First-principles data

ordered Sb2Se2.625S0.375 (P-1, triclinic) by r2SCAN+rVV10 → mean electron mass 0.42 electron masses
AuIrF6 (P-1, triclinic) by r²SCAN → mean electron mass 4.30 electron masses